First-principles data

monoclinic ordered Hf0.5Ti0.5W0.5Mo0.5Si2 (Pm, #6), 2:2 superlattice
functional: PBEsol
mean separation ⟨d⟩ between titanium and its 12 closest neighbors: 2.780 Å
mean separation ⟨d⟩ between hafnium and its 12 closest neighbors: 2.835 Å